{"formula": "a single O adatom on Ir(100)", "xc": "transition-state theory on PBEsol with r2SCAN+rVV10's prefactor", "remark": "the same calculation in r2SCAN+rVV10 missed its lab check on barriers", "hopping rate per path in the easiest direction at 25 °C [s⁻¹]": 5.5e+07, "hopping rate per path in the easiest direction at 100 °C [s⁻¹]": 6.1e+08, "hopping rate per path in the easiest direction at 250 °C [s⁻¹]": 9.6e+09, "hopping rate per path in the easiest direction at 400 °C [s⁻¹]": 4.4e+10}